First-principles data

formula	system	theory	remark	log10 of the reactive sticking coefficient at 300 °C, neglecting site blocking by the layer
reaction Ru(EtCp)(dmpd)* → Ru(cyclo[C(CHCH3)CHCHCHCH])(dmpd)* + H* on Ru(0001) precovered with 3.8 NH per nm²	1.59 nm² cell, dmpd: 2,4-dimethylpentadienyl	harmonic transition-state theory on optB88-vdW//rev-vdW-DF2	the same calculation in rev-vdW-DF2 missed its lab check on clean surfaces' barriers; any barrier to entering the layer is left out; may be too fast, as any rise to the separated fragments isn't counted	-1.8
decomposition of surface-bound H2O to surface-bound OH and H on Mo(110) with 2.7 coadsorbed CH2CHCH2 per nm²	1.12 nm² surface supercell	harmonic transition-state theory on r2SCAN+rVV10//rev-vdW-DF2	the same calculation in rev-vdW-DF2 missed its lab check on clean surfaces' barriers; any barrier to entering the layer is left out	-0.1
the reaction HCOOH* → HCO* + OH* on Rh(111) precovered with 3.0 CH2CHCH2 per nm²	1.01 nm² cell	harmonic transition-state theory on optB88-vdW//rev-vdW-DF2	the same calculation in rev-vdW-DF2 missed its lab check on clean surfaces' barriers; any barrier to entering the layer is left out	-1.3